compound & case & method & thermodynamic energy threshold E_thr at 0 K [eV] \\
\hline
dissociative ionization of gas-phase C2F6 by electron impact to give C2F5⁺ + F + 2e⁻ & parent molecule: hexafluoroethane & r2SCAN-D4//ωB97X-D3(BJ) & 14.51 \\